Calculated properties

Crystal	Space group	Case	Method	Remark	Result
thallium nitrite (TlNO2)	P3_121	(10-10) surface, 6.4 Å film	HSE12s	-	calculated minimum vertical band gap 3.500 eV
AlCdSbSe	R3m	-	GGA-PBEsol	-	average volume per atom 28.5 Å^3/atom
Fr2RbLuF6	Fm-3m	(110) surface, 10.2 Å film	r²SCAN	-	specific surface energy 0.29 J m⁻²
Cd2S2SeSn	P3m1	(11-20) surface, 4.0 Å film	HSE	-	calculated energy band gap 2.92 eV
L12 FePd3	Pm-3m	Ru on the Fe site (Ru_Fe), 1 in 8	GGA-PBEsol	doubtful	total spin moment ms of the cell 32.86 μB
O12ScSr4Ti3	Im-3m	neutral Sc antisite on the Ti site (Sc_Ti), 40-atom cell, from the pure elements	r²SCAN	-	energy of formation 2.46 eV
W3S4Te2	Cm	Mo substituting for W (next to 5 S and 1 Te), 1 in 9	r2SCAN+D3(BJ)	-	cell parameter a 13.30 Å; lattice parameter b 3.290 Å; c lattice constant 10.10 Å; average of the 6 shortest interatomic distances from the doping site 2.468 Å; change in average atomic volume -0.028 %
Ag2AuIn	P-3m1	neutral In antisite on the Au site (In_Au), 36-atom cell, from the pure elements	GGA-PBEsol	doubtful	energy of formation -0.29 eV
Au2GaMn	Fm-3m	(110) surface, 6.7 Å film	r²SCAN	-	specific surface energy 0.84 J m⁻²
lead tetraborate (PbB4O7)	Pmn2_1	P on the O site (P_O) (site 1 of 4), 1 in 28	LDA	-	total spin moment ms of the cell 1 μB
Ca2Cu2PAs	P-6m2	neutral Cu-on-Ca antisite, 24-atom cell, from the pure elements	HSE	doubtful: it includes the strain energy of another functional's geometry	energy of formation 3.49 eV
ClCuO2Sr2	R-3m	F on the O site (F_O), 1 in 8	r²SCAN	-	total spin moment ms of the cell 1 μB; largest atomic spin magnetic moment 0.202 μB
Pd2ScTi	P4/mmm	-	optB88-vdW	-	N(E) within ~0.4 eV of EF 1.176 states/eV per atom
Co3Fe2Mn	P4/mmm	-	GGA-PBEsol	-	N(E) within ~0.2 eV of EF 0.537 states/eV per atom; DOS spin polarization near EF 19.16 %; GH 117.5 GPa; Young's modulus E in the Hill approximation 297.6 GPa; C11 327.2 GPa; C12 158.5 GPa
Mg2CdHgTe4	I-4	Sb substituting for Te, 1 in 16	GGA-PBEsol	-	energy of substitution 1.73 eV
Sr2MgSb2	Cmc21	-	SOGGA	-	reciprocal of the direction-averaged inverse hole effective mass 0.269 m0
Ga2AlPSb2	P1	-	GGA-PBEsol	-	cell parameter a 4.171 Å; lattice parameter b 8.340 Å; c lattice constant 9.319 Å
Al5GaInP7	R3m	neutral missing P atom (v_P) (site 4 of 7), 42-atom cell	r2SCAN+D3(BJ)-ATM	doubtful	total spin moment ms of the cell 1 μB
Al2GaMgZn	I4mm	Hg on the Al site (Hg_Al), 1 in 10	r²SCAN	-	cell parameter a 3.999 Å; c lattice constant 11.39 Å; average of the 8 shortest interatomic distances from the doping site 2.770 Å; change in average atomic volume 1.292 %
Al5AsNP3	Imm2	-	GGA-PBEsol	-	cell parameter a 3.764 Å; lattice parameter b 3.769 Å; c lattice constant 25.83 Å; ρ 2.871 g/cm³; mean NN distance 2.257 Å; shortest interatomic contact 2.030 Å
Pt7PdGe3Si5	Pm	-	GGA-PBEsol	-	N(E) within ~0.4 eV of EF 0.263 states/eV per atom
AsCZr3	Cmcm	Si on the As site (Si_As), 1 in 6	GGA-PBEsol	-	energy of substitution 0.92 eV
BBe2F2FrO3	R32	S on the O site (S_O), 1 in 12	r²SCAN	-	cell parameter a 4.577 Å; c lattice constant 21.75 Å; average distance from the dopant site to its nearest neighbor 1.768 Å; change in average atomic volume 3.517 %
ordered InAs0.2Sb0.8	Imm2	(100) surface, 9.1 Å film	r²SCAN	-	ionization potential (IP) 4.85 eV